{"formula": "Cu3Au-type Ag3In", "case": "neutral H(i) defect, 32-atom supercell, In-rich conditions", "xc": "MACE-MPA-0 (machine-learned potential)", "defect formation energy [eV]": 0.58}
{"formula": "NbSSe", "sg": "P-6m2", "case": "neutral Va(S) defect, 24 atoms per supercell, pure elements as reference", "xc": "MACE-MPA-0 (machine-learned potential)", "remark": "doubtful: it includes the strain energy of another functional's geometry", "defect formation energy [eV]": 2.47}
{"formula": "Zr3TaC4", "sg": "R-3m", "case": "neutral Zr vacancy (site 2 of 2), 32-atom cell, from the pure elements", "xc": "SCAN", "remark": "doubtful: it includes the strain energy of another functional's geometry", "defect formation energy [eV]": 9.10}
{"formula": "ordered Sn0.4Si0.6C", "sg": "Cm", "case": "neutral Va(Sn) defect (site 1 of 2), 30 atoms per supercell, pure elements as reference", "xc": "PBEsol+D3", "remark": "doubtful: it includes the strain energy of another functional's geometry", "defect formation energy [eV]": 5.57}
{"formula": "HfTa2NbC4", "sg": "P2/m", "case": "neutral Ta vacancy (site 2 of 2), 32-atom cell, from the pure elements", "xc": "GGA-PBEsol", "defect formation energy [eV]": 5.82}
{"formula": "CuAu7", "sg": "Fm-3m", "case": "neutral N interstitial, 32-atom cell, Au-rich", "xc": "r²SCAN", "defect formation energy [eV]": 3.14}
{"formula": "LaYO3", "sg": "P3m1", "case": "neutral Y vacancy, 30-atom cell, from the pure elements", "xc": "GGA-PBEsol", "defect formation energy [eV]": 12.78}
{"formula": "Zr3Ge3N8", "sg": "R3", "case": "neutral Va(N) defect (next to 3 Ge), 28 atoms per supercell, pure elements as reference", "xc": "revTPSS", "remark": "doubtful: it includes the strain energy of another functional's geometry", "defect formation energy [eV]": 1.93}